Simulation summary

Calculations on La on Hf's site next to Si on Hf's site in HfO2 [Pca21] (charge 0, spin 1/2, about C1 symmetry, nucleus: O with 1 O at 2.09 Å and 3 Hf at 2.14 to 2.23 Å, with the most spin) with r2SCAN on HSE06 geometries (remark: a lower, rearranged state exists; the electron may be partly the host's own) yield a quadrupolar coupling constant χ of oxygen-17 of -9.38 MHz and a N↑ − N↓ in the atom's Voronoi cell of 0.588 electrons.